{"formula": "cubic ScV₂Al₂₀", "sg": "No. 227", "case": "Hᵢ center", "xc": "DFT-r2SCAN", "interstitial hydrogen binding energy [eV]": -0.67, "effective volume of one added hydrogen atom [Å^3]": 3.7, "total magnetic moment of the cell with one extra H atom relative to the pristine cell [Bohr magnetons]": 0.00}
{"formula": "tetragonal Mg₁₁Zn₄ScS₁₆", "sg": "No. 139", "case": "Hᵢ center", "xc": "DFT-r2SCAN", "interstitial hydrogen binding energy [eV]": -0.79, "effective volume of one added hydrogen atom [Å^3]": 9.8, "total magnetic moment of the cell with one extra H atom relative to the pristine cell [Bohr magnetons]": 0.00}
{"formula": "cubic Ni₄GaSi₇", "sg": "No. 215", "case": "Hᵢ center", "xc": "DFT-r2SCAN", "remark": "in a cell of 12 atoms", "interstitial hydrogen binding energy [eV]": -1.65, "effective volume of one added hydrogen atom [Å^3]": 5.1}
{"formula": "Re2Si3", "sg": "I4/mmm", "case": "interstitial H", "xc": "DFT-r2SCAN", "interstitial hydrogen binding energy [eV]": -1.05, "effective volume of one added hydrogen atom [Å^3]": 4.4, "total magnetic moment of the cell with one extra H atom relative to the pristine cell [Bohr magnetons]": 0.00}
{"formula": "orthorhombic TaSiAs", "sg": "No. 62", "case": "Hᵢ center", "xc": "DFT-r2SCAN", "remark": "in a cell of 24 atoms", "interstitial hydrogen binding energy [eV]": -1.49, "effective volume of one added hydrogen atom [Å^3]": 3.8}
{"formula": "rhombohedral Lu₁₅In₄NbN₂₀", "sg": "No. 160", "case": "Hᵢ center", "xc": "DFT-r2SCAN", "interstitial hydrogen binding energy [eV]": -0.95, "effective volume of one added hydrogen atom [Å^3]": 4.4, "total magnetic moment of the cell with one extra H atom relative to the pristine cell [Bohr magnetons]": 0.00}
{"formula": "HfTaB4", "sg": "R-3m", "case": "interstitial H", "xc": "DFT-r2SCAN", "interstitial hydrogen binding energy [eV]": -0.60, "effective volume of one added hydrogen atom [Å^3]": 1.3, "total magnetic moment of the cell with one extra H atom relative to the pristine cell [Bohr magnetons]": 0.00}
{"formula": "Ni8RuPt7", "sg": "P4/mmm", "case": "interstitial H", "xc": "DFT-r2SCAN", "interstitial hydrogen binding energy [eV]": -0.05, "effective volume of one added hydrogen atom [Å^3]": 1.4, "total magnetic moment of the cell with one extra H atom relative to the pristine cell [Bohr magnetons]": -0.87, "total moment difference M_tot(host) − M_tot(host + one H atom) [Bohr magnetons]": 0.87}
{"formula": "orthorhombic Fe₂NiSi₃", "sg": "No. 65", "case": "Hᵢ center", "xc": "DFT-r2SCAN", "interstitial hydrogen binding energy [eV]": -1.36, "effective volume of one added hydrogen atom [Å^3]": 13.2, "total magnetic moment of the cell with one extra H atom relative to the pristine cell [Bohr magnetons]": -11.10}
{"formula": "monoclinic Sc₆V₂₄C₂₅", "sg": "No. 12", "case": "Hᵢ center", "xc": "DFT-r2SCAN", "interstitial hydrogen binding energy [eV]": 1.32, "effective volume of one added hydrogen atom [Å^3]": 0.5, "total magnetic moment of the cell with one extra H atom relative to the pristine cell [Bohr magnetons]": 0.00}
{"formula": "orthorhombic Ca₂GaSi₃", "sg": "No. 44", "case": "Hᵢ center", "xc": "DFT-r2SCAN", "remark": "in a cell of 12 atoms", "interstitial hydrogen binding energy [eV]": -0.06, "effective volume of one added hydrogen atom [Å^3]": 3.0}
{"formula": "hexagonal MgNi₃B₂", "sg": "No. 180", "case": "Hᵢ center", "xc": "DFT-r2SCAN", "interstitial hydrogen binding energy [eV]": -0.69, "effective volume of one added hydrogen atom [Å^3]": 2.7, "total magnetic moment of the cell with one extra H atom relative to the pristine cell [Bohr magnetons]": 0.00}
{"formula": "orthorhombic MoAlSi", "sg": "No. 62", "case": "Hᵢ center", "xc": "DFT-r2SCAN", "interstitial hydrogen binding energy [eV]": 0.08, "effective volume of one added hydrogen atom [Å^3]": 2.3, "total magnetic moment of the cell with one extra H atom relative to the pristine cell [Bohr magnetons]": 0.00}
{"formula": "tetragonal TiNb₃Al₈", "sg": "No. 99", "case": "Hᵢ center", "xc": "DFT-r2SCAN", "interstitial hydrogen binding energy [eV]": 0.98, "effective volume of one added hydrogen atom [Å^3]": 1.0, "total magnetic moment of the cell with one extra H atom relative to the pristine cell [Bohr magnetons]": 0.46}
{"formula": "tetragonal TiGaAl₂", "sg": "No. 139", "case": "Hᵢ center", "xc": "DFT-r2SCAN", "interstitial hydrogen binding energy [eV]": -0.12, "effective volume of one added hydrogen atom [Å^3]": 1.3, "total magnetic moment of the cell with one extra H atom relative to the pristine cell [Bohr magnetons]": 0.00}
{"formula": "orthorhombic strontium tetraborate", "sg": "No. 31", "case": "Hᵢ center", "xc": "DFT-r2SCAN", "interstitial hydrogen binding energy [eV]": -3.45, "effective volume of one added hydrogen atom [Å^3]": 6.5, "total magnetic moment of the cell with one extra H atom relative to the pristine cell [Bohr magnetons]": 1}
{"formula": "orthorhombic WOsIr₂", "sg": "No. 59", "case": "Hᵢ center", "xc": "DFT-r2SCAN", "interstitial hydrogen binding energy [eV]": -0.90, "effective volume of one added hydrogen atom [Å^3]": 2.1, "total magnetic moment of the cell with one extra H atom relative to the pristine cell [Bohr magnetons]": 0.00}
{"formula": "FeSi-type osmium monosilicide", "case": "Hᵢ center", "xc": "DFT-r2SCAN", "interstitial hydrogen binding energy [eV]": -1.52, "effective volume of one added hydrogen atom [Å^3]": 3.8, "total magnetic moment of the cell with one extra H atom relative to the pristine cell [Bohr magnetons]": 0.00}
{"formula": "rhombohedral ordered Ta₀.₅Nb₀.₅C", "sg": "No. 166", "case": "Hᵢ center", "xc": "DFT-r2SCAN", "interstitial hydrogen binding energy [eV]": -1.81, "effective volume of one added hydrogen atom [Å^3]": 3.6, "total magnetic moment of the cell with one extra H atom relative to the pristine cell [Bohr magnetons]": 0.00}
{"formula": "Mg2ReN3", "sg": "C2/m", "case": "interstitial H", "xc": "DFT-r2SCAN", "interstitial hydrogen binding energy [eV]": -0.54, "effective volume of one added hydrogen atom [Å^3]": 3.5, "total magnetic moment of the cell with one extra H atom relative to the pristine cell [Bohr magnetons]": 1.08}
{"formula": "Lu6Nb3C8", "sg": "P1", "case": "interstitial H", "xc": "DFT-r2SCAN", "interstitial hydrogen binding energy [eV]": 1.15, "effective volume of one added hydrogen atom [Å^3]": -0.7, "total magnetic moment of the cell with one extra H atom relative to the pristine cell [Bohr magnetons]": -0.89}
{"formula": "orthorhombic FeCo₂Si₃", "sg": "No. 62", "case": "Hᵢ center", "xc": "DFT-r2SCAN", "interstitial hydrogen binding energy [eV]": -0.37, "effective volume of one added hydrogen atom [Å^3]": 1.7, "total magnetic moment of the cell with one extra H atom relative to the pristine cell [Bohr magnetons]": 0.00}
{"formula": "orthorhombic rhodium silicide", "sg": "No. 62", "case": "Hᵢ center", "xc": "DFT-r2SCAN", "interstitial hydrogen binding energy [eV]": -0.59, "effective volume of one added hydrogen atom [Å^3]": 4.6, "total magnetic moment of the cell with one extra H atom relative to the pristine cell [Bohr magnetons]": 0.00}
{"formula": "cubic Sc₂Ni", "sg": "No. 227", "case": "Hᵢ center", "xc": "DFT-r2SCAN", "interstitial hydrogen binding energy [eV]": 0.95, "effective volume of one added hydrogen atom [Å^3]": 0.1, "total magnetic moment of the cell with one extra H atom relative to the pristine cell [Bohr magnetons]": 0.00}